Calculated properties

We ran PBEsol+U on BeCd$_{2}$Zn$_{2}$Se$_{5}$ [Imm2] and found that its calculated band gap is 1.14 eV.